formula, symmetry, functional, remark, magnetic moment [μB per atom]
Sc₂NiIr₅B₂, No. 127, r2SCAN, -, 0.00
Li₂EuSiO₄, No. 121, r2SCAN, -, 0.88
CsNiO₂, No. 63, r²SCAN+rVV10, the magnetic order is undecided, 0.00
Rb₂Li₃InTe₄, No. 21, PBE, -, 0.00
Cs2MgPdF6, I4/mmm, r²SCAN+rVV10, -, 0.00
MnFe₂TcO₆, No. 146, r²SCAN+U, -, 0.20
K₂Tl₃Mo₂I₁₁, No. 12, r²SCAN+U, -, 0.00
Zr₂Mo₃Al, No. 194, r2SCAN, -, 0.00
Zn2Mo3O8, R3m, r²SCAN+D4, -, 0.00
CrRuOs, No. 40, r2SCAN, -, 0.00
CsFeGeO4, Cm, PBE, -, 0.00
Mn₆Co₂N, No. 139, r2SCAN, -, 1.16
BaSr2Ag3P3, P-62m, r2SCAN, -, 0.00
Ti₂Ta₇O₉, No. 12, PBE, -, 0.00
MnFeRuSi, No. 216, r²SCAN+rVV10, -, 0.00
mercury(II) hydride, No. 36, rev-vdW-DF2, -, 0.00
Cs₅SbI₂, No. 123, optB86b-vdW, -, 0.00
NiHfF₆, No. 225, r²SCAN+U, -, 0.00
LaOsPO, P4/nmm, r2SCAN, -, 0.00
K₃AuSe₂, No. 167, HSE06, -, 0.00
WSi4ON6, P-6m2, r²SCAN+rVV10, -, 0.00
titanium orthosilicate, No. 216, HSE06, -, 0.00
Ti₂AsTe₂, No. 164, r²SCAN+D4, -, 0.00
Hf3B4Bi3, P-3m1, r²SCAN+rVV10, -, 0.00
MnIrP, No. 216, r2SCAN, -, 0.00
Cs₃Sb₇, No. 186, r2SCAN, -, 0.00
GdPdAl₂, No. 63, PBE, -, 1.84
BaHgO₂, No. 194, r2SCAN, -, 0.00
Li2Ti3Br8, P3m1, r2SCAN, -, 0.00
Mn₂Cu₃Ge₃, No. 193, r2SCAN, -, 0.00
ScRh₂Sn, No. 225, PBE, -, 0.00
wurtz-stannite Cu₂HgSiS₄, -, r²SCAN+rVV10, -, 0.00